Calculated properties

Calculations on an O vacancy with added H near the interface of amorphous ZrO2 on amorphous Al2O3 (0.1 Å into the amorphous Al2O3 from interface 1) with DFT-HSE06 (remark: one site in one model; includes a wider rearrangement of the stack; a lower structure may be missing; the passivant doesn't stay bonded at the defect; binding against interstitial H probably comes from the glass's unlike sites, not an attraction; its depth differs with its charge; not checked against measurements) yield a H dissociation energy to interstitial H 4.7 Å into a-Al2O3, EF at mid-gap of a-ZrO2 of 0.34 eV.